First-principles data

With LDA, we obtain for FeIr4In3 in P4/mmm (+2.4% biaxial strain in the (001) plane, other dimensions held) an electronic density of states near the Fermi level (within about 0.2 eV) of 0.531 states/eV per atom, a degree of spin polarisation around EF of -26.57 %, a maximum site-projected spin moment of 3.179 μ_B, an orbital magnetic moment of the most magnetic element of 0.122 μ_B, a strain energy per atom of 24.53 meV atom⁻¹ and a ⟨σ∥⟩ (tension positive) of 10.06 GPa.
With PBEsol, we obtain for Pt3Cu4 in R3m (+3% (10-10) biaxial strain, out-of-plane dimension fixed) an electronic density of states near the Fermi level (within about 0.2 eV) of 0.543 states/eV per atom, a strain energy per atom of 31.91 meV atom⁻¹ and a ⟨σ∥⟩ (tension positive) of 12.17 GPa.
With r2SCAN, we obtain for Zr5Ru4In in P4/mmm (+2.4% uniaxial strain along [100], other dimensions held) (remark: doubtful) an electronic density of states near the Fermi level (within about 0.2 eV) of 0.339 states/eV per atom.
With MS2, we obtain for MnPt2Ni3 in Pmmm (at 4 GPa) an electronic density of states near the Fermi level (within about 0.2 eV) of 0.660 states/eV per atom, a degree of spin polarisation around EF of -38.43 % and a maximum site-projected spin moment of 3.692 μ_B.
Calculations on HfZrVTe6 in Cm with rVV10 yield an electronic density of states near the Fermi level (within about 0.2 eV) of 0.600 states/eV per atom, a degree of spin polarisation around EF of 64.05 % and a maximum site-projected spin moment of 1.658 μ_B.
With AM05, we obtain for Ta3NbRu3Co in Amm2 (remark: doubtful: the average over energy may be far from the value at the Fermi level itself, and can even change the other way) an electronic density of states near the Fermi level (within about 0.2 eV) of 0.891 states/eV per atom.
With PBEsol, we obtain for CdLaAu2Zn2 in P-3m1 an electronic density of states near the Fermi level (within about 0.2 eV) of 0.541 states/eV per atom.
Calculations on Nb2TiTa2C5 in R3m with rMS-RPBEl (remark: doubtful) yield an electronic density of states near the Fermi level (within about 0.2 eV) of 0.300 states/eV per atom.
Calculations on Ni2CuIn5 in Imm2 with HSE06 yield an electronic density of states near the Fermi level (within about 0.2 eV) of 0.370 states/eV per atom.
With PBEsol, we obtain for Co4PtRh3 in R3m an electronic density of states near the Fermi level (within about 0.2 eV) of 1.244 states/eV per atom, a degree of spin polarisation around EF of -17.11 % and a maximum site-projected spin moment of 1.804 μ_B.
Calculations on V2MoAl in P42/mmc with PBEsol yield an electronic density of states near the Fermi level (within about 0.2 eV) of 1.456 states/eV per atom.
With TM, we obtain for Hf4TiAl3 in Fmmm (+1.5% biaxial strain parallel to (001)) an electronic density of states near the Fermi level (within about 0.2 eV) of 1.030 states/eV per atom.